Calculated properties

Crystal & Symmetry & Theory & Result \\
\hline
RaSrPdF6 & Aea2 & r2SCAN shifted to the HSE06 gap & static refractive index n(0) 1.56; electronic part of the relative permittivity (ε$_{el}$) 2.43; 589 nm refractive index 1.57; long-wavelength birefringence 0.031; Δn(589 nm) 0.034; Abbe number 63 \\
Ca2LaNbO6 & P21/c & r2SCAN meta-GGA & Pugh ratio (K/G) 2.13; P-wave velocity V$_{P}$ 6.67 km s⁻¹; transverse sound velocity 3.58 km s⁻¹; mean sound velocity v$_{m}$ 4.00 km s⁻¹; Debye temperature θ$_{D}$ 495 K; minimum lattice thermal conductivity 1.3 W m⁻¹ K⁻¹ \\
SnGaIn$_{2}$Ag & P4/nmm, tetragonal & r2SCAN meta-GGA & interband imaginary permittivity ε″ at 0.5 eV 179; interband imaginary permittivity ε″ at 0.75 eV 99; interband imaginary permittivity ε″ at 1 eV 63; interband imaginary permittivity ε″ at 1.25 eV 64; interband imaginary permittivity ε″ at 1.5 eV 47; interband imaginary permittivity ε″ at 2 eV 19 \\
Ir2ZrGe & Cmcm & r2SCAN meta-GGA & electronic density of states N(E$_{F}$) with SO coupling 0.66 per eV per atom \\